Calculated properties

Formula; Symmetry; Case; experiment; Method; Remark; Result
SiGe7; P-4m2; -; -; hybrid DFT (HSE06); -; softest optical mode frequency at q = 0 (negative if unstable) 75.12 cm⁻¹
H₄La₄S₂SeTe; #12; -; -; r2SCAN+D4; -; mh* (harmonic average over directions) 0.760 m0
cadmium mercury zinc sulfide (CdHg₂Zn₂S₅); #160; -; -; DFT (r2SCAN); -; E_f -0.62 eV atom⁻¹
intermetallic W₂IrPt; #65; -; -; BEEF-vdW; doubtful; average vF 4.670 10⁵ m/s
PbRb₂S₃SeTh; #6; -; -; DFT (r2SCAN); -; "density ρ 5.220 g cm⁻³; average nearest-neighbor distance ⟨dNN⟩ 2.973 Å; lattice parameter a 7.502 Å; lattice parameter b 4.326 Å; unit-cell parameter c 8.087 Å; angle β between the conventional lattice vectors a and c 107.8 deg"
intermetallic Ir₂CuAl₆; #164; -; -; DFT (r2SCAN); -; cell volume per atom 16.5 A^3/atom
AlBGa₃P₅; #160; -; -; TM; -; CBM effective mass 0.23 m0
CsHSe; #11; -; CsHSe (Pm-3m): formation enthalpy -36.7 kcal/mol (298 K); hybrid DFT (HSE06); -; E_f -0.80 eV atom⁻¹
yttrium iron silicide (YFe₂Si₂); #69; -; -; hybrid DFT (HSE06); -; calculated energy band gap 0.00 eV
ordered HgS₀.₇₅Te₀.₂₅; #115; -; -; PBEsol+D3; -; E_f -0.26 eV atom⁻¹
aluminum boride (Al₂B); #164; -; -; DFT (PBEsol); -; "ab-plane electron-phonon resistivity at room temperature 4.436 μΩ cm; phonon-induced electrical resistivity in the c direction at room temperature 7.261 μΩ cm; electron-phonon coupling strength λ 0.473; average distance an electron travels between collisions at room temperature 15.54 nm"
intermetallic Nb₃V₂Cr; #65; +3.6% (001) biaxial strain; -; hybrid DFT (HSE06); -; softest optical mode frequency at q = 0 (negative if unstable) 103.5 cm⁻¹
Mo₄S₂Se₅Te; #156; -; -; rVV10; without LO-TO splitting; highest phonon wavenumber at q = 0 (without LO–TO splitting) 347 cm⁻¹
yttrium gallium aluminum nitride (YGa₂AlN₄); #82; with the lattice vectors of ScGa₂AlN₄; -; hybrid DFT (HSE06); -; calculated Eg^dir 4.168 eV
sodium silver indium chloride (NaAg₂InCl₆); #146; -; -; hybrid DFT (HSE06); without LO-TO splitting; highest phonon wavenumber at q = 0 (without LO–TO splitting) 272 cm⁻¹
La2ZnO4; I4/mmm; -; -; vdW-DF2; -; CBM effective mass 0.29 m0
molybdenum nitride (Mo₂N); #162; -; -; DFT (PBEsol); -; density of electronic states g(E) within roughly 0.2 eV on either side of the Fermi level 0.638 states/eV per atom
intermetallic HfIrAu₂; #123; -; -; DFT (r2SCAN); -; "density ρ 18.67 g cm⁻³; average nearest-neighbor distance ⟨dNN⟩ 2.863 Å; lattice parameter a 4.048 Å; unit-cell parameter c 4.150 Å; ⟨dNN⟩ (Au site, 12-fold coordination) 2.887 Å"
zinc scandium oxide (ZnSc₂O); #160; with the lattice vectors of MgSc₂O; -; DFT (PBEsol); -; "density of electronic states g(E) within roughly 0.2 eV on either side of the Fermi level 0.795 states/eV per atom; average vF 2.369 10⁵ m/s"
Sr2Cu3Al; Cm; -; -; DFT (PBEsol); -; "density of electronic states g(E) within roughly 0.2 eV on either side of the Fermi level 0.590 states/eV per atom; shear modulus (VRH average) 18.04 GPa; E_VRH 48.02 GPa; Drude plasma energy ħω_p averaged over directions 3.151 eV; orientationally averaged ρλ figure of merit 21.50 10⁻¹⁶ Ω m²; isotropic Poisson ratio (VRH) 0.331"
Zr4Fe2Pd2Bi3Sb; C2; -; -; M05-2X; -; calculated Eg^dir 3.172 eV
intermetallic HfCo₂Ag; #123; -; -; MS-B86bl; -; magnetization M 0.22 μ_B/atom
titanium molybdenum niobium carbide (TiMo₂Nb₃C₃); #146; -; -; MACE-MPA-0 (machine-learned potential); -; B0 234 GPa
calcium actinium oxide (CaAc₂O₄); #139; -; -; DFT (PBEsol); -; cell volume per atom 16.6 A^3/atom